Computed values

- α-cristobalite SiO2(101) slab with single (Q3) silanols at a coverage of 4.9 nm⁻², Cl atom (in AlCl2; bonded to Al; accepting an H bond from O; one of 2 alike) of the adsorbed product of the step O-H* + AlCl3 → O-AlCl2* + HCl, coverage 0.61 per nm²: PBEsol ΔSCF on r²SCAN+rVV10 geometries (remark: its lab check passed, but had no case like this; the product may have lower forms) BE(Cl 2p3/2) relative to E_vac of the surface prior to adsorption (single-line experimental calibration) 205.14 eV
- p(2×1)-O/Mo(110) (0.5 ML, threefold hollow), Cl atom (in ClH2Si; bonded to Si) of reacted SiH2Cl2 (split into ClH2Si (on O) and Cl (on Mo)), coverage 0.89 per nm²: r²SCAN ΔSCF on r²SCAN+rVV10 geometries (remark: its lab check passed, but had no case like this; other products may be lower) Cl 2p3/2 binding energy (referenced to the Fermi level, calibrated to one measured line) 200.05 eV
- Ru(0001)-p(2×2)-O (θ = 1/4, hcp sites), Cl atom (bonded to Zr, and to 2 Ru of the surface) of intact adsorbed ZrCl4, coverage 0.99 per nm²: r²SCAN ΔSCF on r²SCAN+rVV10 geometries (remark: its lab check passed, but had no case like this) Cl 2p3/2 binding energy (referenced to the Fermi level, calibrated to one measured line) 198.83 eV
- bare Co(0001) slab, Cl atom (bonded to 3 Co of the surface; one of 3 alike) of reacted Si2Cl6 (split into Cl3Si2 (on Co) and 3 × Cl (on Co)), coverage 1.19 per nm²: PBEsol ΔSCF on r²SCAN+rVV10 geometries (remark: its lab check passed, but had no case like this; other products may be lower) Cl 2p3/2 binding energy (referenced to the Fermi level, calibrated to one measured line) 198.58 eV
- bare Cu(111) slab, Cl atom (bonded to 3 Cu of the surface) of adsorbed atomic Cl, coverage 1.14 per nm²: RPBE ΔSCF on r²SCAN+rVV10 geometries Cl 2p3/2 binding energy (referenced to the Fermi level, calibrated to one measured line) 198.41 eV
- clean RuAl(110), Cl atom (bonded to P, and to Ru of the surface) of intact adsorbed PCl3, coverage 1.00 per nm²: r²SCAN ΔSCF on r²SCAN+rVV10 geometries (remark: its lab check passed, but had no case like this; at best metastable, as a reacted form is lower) Cl 2p3/2 binding energy (referenced to the Fermi level, calibrated to one measured line) 198.79 eV
- Si(100)-(2×1) with two H atoms per dimer, one at each end, Cl atom (in Cl2Si; bonded to Si; one of 2 alike) of reacted SiCl2 (inserted into a surface Si-Si bond), coverage 0.85 per nm²: HSE06 ΔSCF on r²SCAN+rVV10 geometries (remark: its lab check passed, but had no case like this; other products may be lower) BE(Cl 2p3/2) relative to E_vac of the surface prior to adsorption (single-line experimental calibration) 203.89 eV
- clean AlN(10-10), Cl atom (bonded to Al of the surface) of reacted SiH2Cl2 (split into ClH2Si (on Al and N) and Cl (on Al)), coverage 1.08 per nm²: r²SCAN ΔSCF on r²SCAN+rVV10 geometries (remark: its lab check passed, but had no case like this; other products may be lower) BE(Cl 2p3/2) relative to E_vac of the surface prior to adsorption (single-line experimental calibration) 204.19 eV
- bare rutile SnO2(110), Cl atom (in Cl3Hf; bonded to Hf) of the adsorbed product of the step HfCl4 → HfCl3* + Cl*, coverage 0.78 per nm²: r²SCAN ΔSCF on r²SCAN+rVV10 geometries (remark: its lab check passed, but had no case like this; the product may have lower forms) BE(Cl 2p3/2) relative to E_vac of the surface prior to adsorption (single-line experimental calibration) 205.17 eV
- clean NiSi(010) surface (indexed in Pnma with b as the shortest axis), Cl atom (bonded to S, and to Ni of the surface; one of 2 alike) of intact adsorbed SOCl2, coverage 0.89 per nm²: PBEsol ΔSCF on r²SCAN+rVV10 geometries (remark: its lab check passed, but had no case like this; the thin slab distorts; the surface is metastable, as it has a lower form; at best metastable, as a reacted form is lower) Cl 2p3/2 binding energy (referenced to the Fermi level, calibrated to one measured line) 198.19 eV
- clean C54-TiSi2(001), Cl atom (in Cl4Ta; bonded to Ta, and to Ti of the surface; Cl-Ta 2.53 Å, Cl-surface Ti 2.90 Å) of reacted TaCl5 (split into Cl4Ta (on Si and Ti) and Cl (on Ti)), coverage 0.64 per nm²: PBEsol ΔSCF on r²SCAN+rVV10 geometries (remark: its lab check passed, but had no case like this; the thin slab distorts; the surface is metastable, as it has a lower form; other products may be lower) Cl 2p3/2 binding energy (referenced to the Fermi level, calibrated to one measured line) 198.88 eV
- clean NiAl(110), Cl atom (bonded to Al and Ni of the surface) of reacted WCl6 (split into Cl4W (on Al and Ni) and 2 × Cl (on Al and Ni)), coverage 1.08 per nm²: PBEsol ΔSCF on r²SCAN+rVV10 geometries (remark: its lab check passed, but had no case like this; other products may be lower) Cl 2p3/2 binding energy (referenced to the Fermi level, calibrated to one measured line) 198.69 eV